Computed values

orthorhombic RuAl₇ (Pmmm, No. 47) / HSE06 / density of states within about 0.2 eV of the Fermi level: 0.340 states/eV per atom